crystal & system & theory & remark & reacting Mo-N distance at the transition state [Å] & reacting N-Si distance at the transition state [Å] \\
\hline
amorphous Si3N4 surface with 4.3 NH2 nm⁻² and 4.3 NH nm⁻² & reaction [C4H11N]* + MoCl5 → [C4H11N]·MoCl5 at a full inhibitor layer of butylamine (bound by BuNH2 → C4H11N*; 1.7 per nm²), A = 1.16 nm² per cell & r2SCAN+rVV10 & an unconfirmed saddle; one patch of a glass that a learned potential made; the slab has a lower form & 4.09 & 3.11 \\